We ran r²SCAN+D3(BJ) on MoTaS3Se (space group P3m1) ((0001)-plane biaxial strain: +1%, cell clamped out of plane) and found that its mean distance to the nearest neighbour is 2.463 Å, its shortest distance from S to its first shell of neighbours is 2.424 Å and its longest distance from S to its first shell of neighbours is 2.467 Å.
When SnPdCuAg (space group R3m) is calculated with PET-OMat-S (machine-learned potential) (remark: without LO-TO splitting), the highest zone-center phonon is 181 cm⁻¹.
When SnGaCu6 (space group Pmm2) ((001) plane strained biaxially by -0.8%) is calculated with GGA-PBE (remark: doubtful: the k-mesh, or the interpolation on it, may be too coarse), the density of states within about 0.2 eV of the Fermi level is 0.274 states/eV per atom.
When ordered Ba0.5Sr0.5TiO3 (space group Pmm2) (+0.75% uniaxial strain parallel to [100]) is calculated with vdW-DF-cx, the electron effective mass is 0.57 electron masses.
When ordered GaP0.25As0.5Sb0.25 (space group Amm2) (+1% uniaxial strain parallel to [010]) is calculated with GGA-PBE, the longest distance from Sb to its first shell of neighbours is 2.632 Å and the mean transverse strain is -0.223 %.
We ran r²SCAN on Al8ZrBa (space group C2/m) (+2.4% uniaxial strain parallel to [010]) and found that its longest distance from Al to its first shell of neighbours is 3.294 Å and its mean transverse strain is -0.729 %.
We ran GGA-PBEsol on In2AlBN4 (space group Cm) (on the lattice of Ga2AlBN4) and found that its hole mass (harmonic mean over directions) is 1.194 m_e.
We ran GGA-PBEsol on a 2D form of ZrS2 (strained +0.75% along both in-plane axes) and found that its electron affinity is 5.30 eV.